| Crystal | System | Theory | Remark | Initial-state part of the Al 2p shift (relative to the same atom without the defect) [eV] | Final-state (screening) part of the Al 2p shift (relative to the same atom without the defect) [eV] |
|---|---|---|---|---|---|
| bilayer of a-Al₂O₃ on top of a-InGaZnO₄ | Al atom (bonded to 4 O at 1.69 to 1.82 Å; 2.8 Å from the defect's centre; 4.0 Å into the amorphous Al2O3 from the interface) at an O vacancy with added N (charge +4; spin moment 1 μB; 1.5 Å into the amorphous Al2O3 from the interface) in a stack | PBEsol ΔSCF on HSE06 geometries | atoms' shifts narrowly missed their lab check; one small model of the interface; includes a wider rearrangement of the stack; an unsure alignment; atoms move off their sites; the frozen core made Al's shifts 12% off in test molecules | 0.99 | -0.03 |